Simulation summary

At the AM05 level, AuCd (P4/mmm) shows a resistivity times mean free path, ρλ (in the basal plane) of 9.160 10⁻¹⁶ Ω m² and a resistivity times mean free path, ρλ (along c) of 9.026 10⁻¹⁶ Ω m².

According to r2SCAN, Ti2SiSn (I-4m2) has a resistivity times mean free path, ρλ (in the basal plane) of 13.96 10⁻¹⁶ Ω m² and a resistivity times mean free path, ρλ (along c) of 11.12 10⁻¹⁶ Ω m².

According to r2SCAN, Al1 Au2 Cd1 (P4/mmm) has a resistivity times mean free path, ρλ (in the basal plane) of 10.62 10⁻¹⁶ Ω m² and a resistivity times mean free path, ρλ (along c) of 10.57 10⁻¹⁶ Ω m².

According to r2SCAN, Al1 Rh1 (I41/amd) (with the lattice vectors of AlCu) has a resistivity times mean free path, ρλ (in the basal plane) of 8.993 10⁻¹⁶ Ω m².